Computed values

platinum diffusion along the CSL heterointerface of Ru(0001) and Ti-terminated TiN(111), coincidence-site match of 16:13 surface cells, θ = 13.9°, TiN strain 0.3%, 0.3%; r2SCAN (remark: this method missed its lab check; an idealized interface); energy of the substitutional Pt above the most stable state of Pt there: 0.00 eV; energy of the pair of substitutional Pt and a vacancy on Ru sites above the most stable state of Pt there: 1.60 eV